Calculated properties

Formula  Symmetry  System  Method  Remark  Result
α-alumina  -  H_i defect, charge +1, no free-carrier scattering, 1e20 defects/cm³, averaged over directions  r2SCAN + T-matrix and Boltzmann transport  this method missed its lab check on dopants that give free carriers; the defect's scattering is probably a little low  lattice thermal conductivity at 300 K (with only the defect's force-constant change, as if it had no mass) 36.5 W/(m K)
gaseous P(SiH3)Cl2  -  -  PBE0-D3(BJ)  -  dipole moment 1.54 D; HOMO energy -7.30 eV; calculated HOMO-LUMO gap 5.77 eV; zero-point energy 75.4 kJ/mol; standard entropy at 298 K 346 J/(mol K); harmonic wavenumber of the strongest infrared band 866 cm-1
gas-phase dissociative ionization e⁻ + Ge(allyl)Cl3 → Ge(allyl)Cl2⁺ + Cl + 2 e⁻  -  -  B2GP-PLYP-D3(BJ)//ωB97X-D3(BJ)  not checked against measurements  thermochemical threshold energy at 0 K 11.43 eV
gas-phase reaction BiH2(NH2) → BiH + NH3  -  -  transition-state theory on ωB97M(2)//PBE0-D3(BJ)  not checked against measurements; the products need a change of spin  log10 of the high-pressure rate constant in s⁻¹ (200 °C) -4.0; log10 of the high-pressure rate constant in s⁻¹ (300 °C) -1.0; log10 of the high-pressure rate constant in s⁻¹ (400 °C) 1.2
zincblende Ge0.5Si0.5  -  W_Si defect  DFT-r2SCAN  -  distance from the W atom to its nearest neighbour, Ge (charge 0) 2.47 Å; displacement of the W atom from the lattice site (charge 0) 0.09 Å
zircon-type hafnium silicate  -  Mo_Si defect  DFT-HSE06  less sure for a partly filled d or f shell; the carriers may be the host's own; a charge may not be stable; the host's gap may be too narrow  transition level above valence band (-3/-4) 6.49 eV; transition level below conduction band (-3/-4) 0.72 eV
a shorted capacitor of polar (Pca21) Hf0.5Zr0.5O2 (001) between W(110) electrodes  -  8 cation planes thick, ordered alloy, bcc W strained to fit the film, abrupt single-domain model, polarization counted from cubic fluorite, with 1/6 O removed for each outermost cation at its top interface  RPBE on r2SCAN+rVV10 geometries  not checked against measurements; such voltages were far off in lab checks, mostly with the wrong sign  built-in voltage (top electron barrier minus bottom, at zero displacement field) -0.08 V
an extra F atom in amorphous Mo2C  -  in one cell, at the highest saddle of the easiest endless path, with nearby atoms Mo 2.04, Mo 2.12, Mo 2.28, C 2.30, Mo 2.50, Mo 2.58 Å away, without zero-point energy  PBEsol on rescaled r2SCAN geometries  not checked against measurements; for H in metallic glasses such barriers are mostly above the measured ones; a learned potential made the glass  activation energy of permeation (per atom, from F2 gas) 0.33 eV
V5P3  P63/mcm  -  rev-vdW-DF2  -  shortest P-P distance 2.861 Å; shortest P-V distance 2.355 Å; shortest V-V distance 2.393 Å
amorphous InGaZnO4 of low density (5.24 g/cm³)  -  O atom (bonded to 1 In, 1 Ga and 1 Zn; 3.60 Å from the defect) at an O vacancy (charge 0; the missing O was bonded to 1 In and 3 Zn; nearest metals Zn at 1.8 Å, In at 1.9 Å, Zn at 2.3 Å and Zn at 2.7 Å)  HSE06 on r2SCAN geometries  such values missed their lab check; a learned potential made the glass  quadrupole coupling C_Q of ¹⁷O 4.96 MHz
gaseous [La(OMe)3]2  -  -  PBE0-D3(BJ)  -  dipole moment 0.49 D; HOMO energy -7.00 eV; calculated HOMO-LUMO gap 6.09 eV; zero-point energy 639.2 kJ/mol; standard entropy at 298 K 806 J/(mol K); harmonic wavenumber of the strongest infrared band 1159 cm-1
substitutional I on one Si site 3.2 Å below the Si-terminated Mo3Si(110) surface  -  -  rev-vdW-DF2  this method missed its lab check on pure metals  substitution energy (I taken from gaseous HI minus ½ H2, Si returned to solid Si) 4.61 eV
bare Cu(111) surface  -  Cl atom (bonded to Sb) of intact adsorbed SbCl3, coverage 1.14 per nm²  r2SCAN ΔSCF on r2SCAN+rVV10 geometries  its lab check passed, but had no case like this; at best metastable, as a reacted form is lower; a charge-transfer final state, so the main line may lie higher  core-level Cl 2p3/2 binding energy (from the Fermi level, calibrated to one measured line) 197.86 eV
HF on CH3-terminated Si(111), all top-layer Si dangling bonds capped by CH3  -  coverage 0.87 per nm², intact  r2SCAN+rVV10  not checked against measurements  adsorption energy (negative if bound) -0.16 eV
amorphous SiO2 network averaging 1/6 OH group per Si atom (model stoichiometry Si36O75H6)  -  one Xe atom, at one cell's bottleneck, in a ring of 10 Si and 10 O atoms, centred 1.85 Å from the nearest atom of the undisturbed glass, closest contact Xe to H 2.86 Å  transition-state theory on r2SCAN+rVV10  not checked against measurements; the glass is a bond-switching model; uncertain by an order of magnitude or more; a real film may be far more permeable  log10 of the permeability in mol/(m s Pa) (that cell's, dilute gas, 25 °C) -57.3; log10 of the permeability in mol/(m s Pa) (that cell's, dilute gas, 200 °C) -41.4; log10 of the permeability in mol/(m s Pa) (that cell's, dilute gas, 400 °C) -33.3
a-In-Ga-Zn-O (In:Ga:Zn = 2:1:2) containing an F_i defect  -  at a site where it rests at charge -1 as a fluoride ion, with F bonded to Zn at 1.97 Å, In at 2.32 Å, Fermi level at the conduction band minimum, against ½F2  HISS  a learned potential made the glass; not checked against measurements; one site in one model  formation energy (charge -1) -3.46 eV
bulk orthorhombic Pca2_1 Hf0.5Zr0.5O2  -  ordered alloy, at +1% biaxial strain in its (001) plane  r2SCAN+rVV10  not checked against measurements  edge a of its 12-atom cell 5.298 Å; edge b of its 12-atom cell 5.085 Å; edge c of its 12-atom cell 5.026 Å
the reaction SiH3SiH2SiH2* → SiH3SiH2* + SiH2* on Ni/Si-terminated NiSi(111)  -  -  rev-vdW-DF2  the surface itself rearranges  Si-Si distance in the transition state (breaking bond) 3.01 Å; magnitude of the transition state's imaginary frequency (rigid slab) 64 cm-1; net Bader charge on the adsorbate in the transition state 0.30 e; zero-point correction to the forward barrier -0.04 eV
amorphous SiO2 with a surface Si-CH3 density of 4.1 nm⁻²  -  O atom (in C3H6O2; bonded to H and C; donating an H bond to O) of reacted EtCOOH (turned into C4H9O2 (with CH3 from the slab, on Si)), coverage 0.69 per nm²  HSE06 ΔSCF on r2SCAN+rVV10 geometries  not checked against measurements; one small patch, and a learned potential made the glass; other products may be lower  core-level O 1s binding-energy shift (relative to O bonded to H and C in gaseous EtCOOH) -2.12 eV
amorphous In-Ga-Zn oxide (In:Ga:Zn = 4:2:3)  -  Zn atom (bonded to 4 O; 3.92 Å from the defect) at an O vacancy holding two H (charge +2; as one H on metal and a hydroxyl; the missing O was bonded to 4 In; nearest metals In at 2.1 Å, In at 2.3 Å, In at 2.6 Å, In at 2.6 Å and In at 3.3 Å)  HSE06 on r2SCAN geometries  such values missed their lab check; a learned potential made the glass  quadrupole coupling C_Q of ⁶⁷Zn 17.2 MHz
transition state in the aqueous cleavage of the Si-C bond of Si(OH)2F-CH3 (a cluster model of a low-k organosilicate) by water  -  3 further explicit waters, in pure water, direct path with no adduct; at this point: Si-O forms, Si-C breaks and 3 H transfers  B3LYP-D4/C-PCM  -  Si-C distance (bond to the leaving group) 2.072 Å; magnitude of the imaginary frequency 1277 cm-1; Si-O distance (forming bond) 1.729 Å; angle between the forming bond and the bond to the leaving group 89 degrees
gas-phase formation of Al(C2H5)2(SiH3) and C2H6 from Al(C2H5)3 and SiH4 by silylation  -  -  CCSD(T)//ωB97X-D3(BJ)  not checked against measurements  activation enthalpy at 298 K (from separated reactants, singlet path) 122.2 kJ/mol
nitrogen substituting for oxygen in amorphous indium gallium zinc oxide (In:Ga:Zn = 5:1:6)  -  at an O site originally bonded to Zn at 1.99 Å, In at 2.05 Å, Zn at 2.12 Å, In at 2.31 Å, Fermi level at the conduction band minimum, against ½N2 and ½O2  DD-PBE0  a learned potential made the glass; not checked against measurements, and a related check on crystals missed; a single hole may be bound too weakly; one site in one model  formation energy (charge 0) 4.37 eV
clean AlAs(110)  -  band of the C-C stretch of CH3 bonded to C (mixed with the rock of CH3 bonded to C; one mode per cell) at the reacting site after the step AsH2C(CH3)3(g) → AsHC(CH3)3* + H* (at two bonded surface atoms (bare Al and bare As)), 1.4 nm² cell  DFT-PBEsol  not checked against measurements; the product may have lower forms  infrared intensity (per cell, field normal to the surface) 1.2 km/mol